DFT results

When a surface Mo atom (bonded to 2 O and 10 Mo, and to Mo of the adsorbate; 1.2 Å below the adsorbate-free surface's top heavy atom) beside the adsorbed product of the step MoO2Cl2 → MoO2Cl* + Cl* on Mo(110)-(2×1) with 0.5 ML of O in threefold hollow sites (surface concentration Γ = 0.89 nm⁻²) is calculated with r2SCAN on r2SCAN+rVV10 geometries (remark: the product may have lower forms), the Q_Bader of Mo (ground state) is 0.46 e and the Bader atomic charge q(Mo) in the core-hole final state, hole charge counted is -0.01 e.